Calculated properties

| compound | space group | case | functional | result | observed |
|---|---|---|---|---|---|
| SrSc2O4 (strontium scandate) | Fd-3m, no. 227 | - | DFT (r2SCAN) | theoretical density 4.05 g/cc; energy relative to the most stable decomposition products 63 meV per atom; cohesive energy 6.62 eV/atom | SrSc2O4 (Pnma): density = 4.59 g/cm³ |
| Sn(CN2)2 | Pbcn, no. 60 | - | DFT (r2SCAN) | theoretical density 3.16 g/cc; cohesive energy 5.23 eV/atom | - |
| Pt8Al | Cmmm, no. 65 | - | DFT (r2SCAN) | theoretical density 19.46 g/cc; energy relative to the most stable decomposition products 21 meV per atom; cohesive energy 5.75 eV/atom; D(E_F) 1.14 per eV per atom | - |
| Tm2SiO5 | P-1 | - | DFT (r2SCAN) | theoretical density 7.77 g/cc; energy relative to the most stable decomposition products 21 meV per atom | - |
| SnSi2S5 | P41212 | - | r²SCAN+rVV10 | theoretical density 2.98 g/cc; energy relative to the most stable decomposition products 18 meV per atom; cohesive energy 4.24 eV/atom | - |
| AgCu3Mo2Te8 | C2, no. 5 | - | DFT (r2SCAN) | theoretical density 5.99 g/cc; energy relative to the most stable decomposition products 45 meV per atom; cohesive energy 3.28 eV/atom | - |
| Sr3SiO5 (strontium oxyorthosilicate) | P4/ncc, no. 130 | - | DFT (r2SCAN) | theoretical density 4.71 g/cc; energy relative to the most stable decomposition products 6 meV per atom; cohesive energy 5.90 eV/atom | - |
| Tl4MgTe3 | I4/mcm | - | r²SCAN+rVV10 | theoretical density 8.37 g/cc; energy relative to the most stable decomposition products 64 meV per atom; cohesive energy 2.79 eV/atom; D(E_F) 0.01 per eV per atom | - |
| Sc2AuZn | Fm-3m, no. 225 | - | DFT (r2SCAN) | theoretical density 7.72 g/cc; energy relative to the most stable decomposition products 15 meV per atom; cohesive energy 3.86 eV/atom; D(E_F) 0.61 per eV per atom | - |
| Ni2Ga2Ge | P-3m1, no. 164 | - | DFT (r2SCAN) | theoretical density 7.96 g/cc; energy relative to the most stable decomposition products 50 meV per atom; cohesive energy 4.07 eV/atom; D(E_F) 0.26 per eV per atom | - |
| Ir3Cu2Ga7 | R3m, no. 160 | no spin | DFT (r2SCAN) | theoretical density 10.83 g/cc; cohesive energy 4.43 eV/atom; D(E_F) 0.228 per eV per atom | - |
| Li2MgSiS4 | Pmn21, no. 31 | - | DFT (r2SCAN) | theoretical density 2.00 g/cc; energy relative to the most stable decomposition products -4 meV per atom; cohesive energy 4.01 eV/atom | - |